Simulation summary

Q: What does HSE06 hybrid DFT give for Cs2MoOBr5 (I4mm) (-1.5% biaxial strain in the (001) plane)?
A: The ε$_{zz}$ (z normal to the (001) plane) is 1.328 %.

Task: estimate the r2SCAN meta-GGA result for Cd$_{2}$GeSe$_{4}$ (I-42m) ((001) in-plane biaxial strain of +1.6%).
Answer: ε$_{zz}$ (z normal to the (001) plane) -2.199 %

Q: What does r2SCAN meta-GGA give for MoPt$_{4}$ (I4/m) ((001) in-plane biaxial strain of +0.5%)?
A: The ε$_{zz}$ (z normal to the (001) plane) is -0.551 %.

Task: estimate the r2SCAN meta-GGA result for SiC (P42/mnm) (+0.8% biaxial strain in the (001) plane).
Answer: ε$_{zz}$ (z normal to the (001) plane) -0.232 %